| crystal | space group | method | average volume per atom [Å^3/atom] |
|---|---|---|---|
| PtIrSi2 | P21/m | DFT (PBE) | 14.9 |
| hafnium zirconium silicide (HfZr₃Si₈) | Amm2 | r2SCAN meta-GGA | 16.6 |